First-principles data

[HSE] AuCu I, Mn_Cu, substitution level 1/16 (remark: doubtful): substitutional energy = -0.51 eV